First-principles data

1. Al1 Ca2 Ge3 Pd4 [P-4m2]: rev-vdW-DF2 density of states within about 0.4 eV of the Fermi level 0.509 states/eV per atom
2. Ag8 Sn3 [C2/m]: LDA density of states within about 0.4 eV of the Fermi level 0.312 states/eV per atom
3. Nb4SnC2S [P-6m2], neutral Sn vacancy, 32-atom cell: HSE06 density of states within about 0.4 eV of the Fermi level 0.356 states/eV per atom
4. Ir2 Ni1 Sc3 [P-3m1]: OFR2 density of states within about 0.4 eV of the Fermi level 0.489 states/eV per atom
5. Heusler HfCu2Al [Fm-3m], neutral Cu vacancy, 32-atom cell: optB88-vdW density of states within about 0.4 eV of the Fermi level 0.292 states/eV per atom
6. Zr2Ti6Si7Ge [Cm], neutral Ti vacancy (site 5 of 5), 32-atom cell: PBEsol density of states within about 0.4 eV of the Fermi level 0.471 states/eV per atom
7. Cr15 Sb1 [I41/amd], distant dopant pair: r2SCAN density of states within about 0.4 eV of the Fermi level 0.833 states/eV per atom
8. Cu4ZnAl [C2/m], Cd substituting for Zn, 1 in 6: r2SCAN (remark: doubtful) density of states within about 0.4 eV of the Fermi level 0.255 states/eV per atom
9. Al1 B1 Mn1 [P2/m]: r2SCAN density of states within about 0.4 eV of the Fermi level 0.415 states/eV per atom
10. Ba2IrCuO6 [I4/m]: r2SCAN (remark: not the ground state) density of states within about 0.4 eV of the Fermi level 0.314 states/eV per atom, spin polarisation near the Fermi level 50.59 %, largest spin moment on one atom 1.291 μB
11. Cr1 Pt1 Rh2 [P4/mmm], point defect Pd_Rh, site fraction 1/16: OFR2 density of states within about 0.4 eV of the Fermi level 1.100 states/eV per atom, spin polarisation near the Fermi level 36.63 %, net spin moment of the cell 15.66 μB, largest spin moment on one atom 2.580 μB
12. Mn4FeGe3 [P-31m]: r2SCAN density of states within about 0.4 eV of the Fermi level 0.413 states/eV per atom, spin polarisation near the Fermi level -18.89 %, largest spin moment on one atom 3.552 μB